Computed values

1. a-Ge₃₃S₃₀Se₃₇: r2SCAN+rVV10 (remark: a learned potential made the glass; this method failed its lab check; its conductivities tend to be low) AF thermal conductivity at 300 K 0.165 W/(m K), 300 K thermal diffusivity 0.129 mm²/s
2. a-Ta₀.₅₇Zr₀.₄₃O₂.₂₈₅: r2SCAN+rVV10 (remark: a learned potential made the glass; this method failed its lab check; its conductivities tend to be low) AF thermal conductivity at 300 K 0.834 W/(m K), 300 K thermal diffusivity 0.350 mm²/s
3. a-Ge₂₅S₃₄Se₃₃Si₈: r2SCAN+rVV10 (remark: a learned potential made the glass; this method failed its lab check; its conductivities tend to be low) AF thermal conductivity at 300 K 0.172 W/(m K), 300 K thermal diffusivity 0.138 mm²/s
4. a-Zr₀.₃₃Ti₀.₃Hf₀.₂₃Al₀.₁₄O₁.₉₃: r2SCAN+rVV10 (remark: a learned potential made the glass; this method failed its lab check; its conductivities tend to be low) AF thermal conductivity at 300 K 0.973 W/(m K), 300 K thermal diffusivity 0.383 mm²/s
5. a-Si₀.₆₆La₀.₃₄O₁.₈₃: r2SCAN+rVV10 (remark: a learned potential made the glass; this method failed its lab check; its conductivities tend to be low) AF thermal conductivity at 300 K 0.641 W/(m K), 300 K thermal diffusivity 0.334 mm²/s
6. a-Bi₀.₅₈Nb₀.₄₂O₁.₉₂: r2SCAN+rVV10 (remark: a learned potential made the glass; this method failed its lab check; its conductivities tend to be low) AF thermal conductivity at 300 K 0.574 W/(m K), 300 K thermal diffusivity 0.275 mm²/s
7. a-B₇₄O₉Si₁₇ (mass density 2.063 g cm⁻³): r2SCAN+rVV10 (remark: a learned potential made the glass; this method failed its lab check; its conductivities tend to be low) AF thermal conductivity at 300 K 0.887 W/(m K), 300 K thermal diffusivity 0.418 mm²/s
8. a-HfOxNy (O:N = 50:50): r2SCAN+rVV10 (remark: a learned potential made the glass; this method failed its lab check; its conductivities tend to be low) AF thermal conductivity at 300 K 0.826 W/(m K), 300 K thermal diffusivity 0.338 mm²/s